ClGa2P (#187) | rev-vdW-DF2 | formation energy per atom -0.32 eV atom⁻¹
aluminum telluride (#164), +2.4% uniaxial strain along [11-20] | LDA (VWN) | density of states N(E) averaged over approximately EF ± 0.2 eV 0.337 states/eV per atom
IGZO (#160), -1.5% uniaxial strain along [0001] | PBEsol | a 3.334 Å | c-axis lattice parameter 25.42 Å | crystallographic density Dx 6.391 g/cc | average nearest-neighbour interatomic distance 1.979 Å | smallest first-neighbour distance of oxygen 1.925 Å | d_max from O to its first coordination shell 2.195 Å; vs observed: InGaZnO4 (amorphous): density = 5.9 g/cm³ (film, X-ray reflectivity)
Cd6S3Se2Te (#157), +3% uniaxial strain along [1-100], other dimensions held | PET-OMAD-S (machine-learned potential) | strain energy per atom 5.373 meV/atom | σ_uniaxial (tensile > 0) 2.086 GPa